* Sr$_{4}$PbS$_{5}$ (I4/mmm), Sb incorporated on the S sublattice (next to 6 Sr), 1 in 25: AM05 (remark: doubtful: it includes the strain energy of another functional's geometry) substitution energy E$_{sub}$ 4.0 eV
* chalcopyrite CuGaSe2 (I-42d), Ti substituting for Ga, 1 in 8: DD-PBE0 calculated largest E$_{g}$ near the Fermi energy 0.862 eV, calculated gap between the highest occupied and lowest unoccupied levels 0.862 eV, total magnetization of the cell 0.999 μB, max. atomic spin moment m$_{s}$ 0.844 μB; vs measured: undoped CuGaSe2 (chalcopyrite, I-42d): band gap = 1.72 eV
* Ti5C4O (Immm): HSEsol calculated band-gap energy 0.0 eV
* BaZnBiSb (C2/m), neutral C at an interstitial site, 32-atom cell: GGA-PBEsol electronic density of states near the Fermi level (within about 0.4 eV) 0.257 states/eV per atom
* Ti2TaNb8 (C2/m), (110) surface, 8.6 Å film: HSE (remark: doubtful: it includes the strain energy of another functional's geometry) surface energy 2.4 J m-2
* FeCoPd$_{4}$ (P4/mmm): GGA-PBEsol K$_{0}$ 202 GPa
* (100)-oriented Na$_{2}$CdTiO$_{4}$ surface (I-4), 5.1 Å film: HSE CBM depth below vacuum 2.2 eV
* TiV2NiSi2 (R-3m), (11-20) surface, 5.5 Å film: r²SCAN (remark: doubtful) surface energy 1.6 J m-2